At the r2SCAN level, tetragonal AlGa₁₂Y₂ (#125) shows a resistivity times mean free path along worst axis of 47.7 ×10⁻¹⁶ Ω m².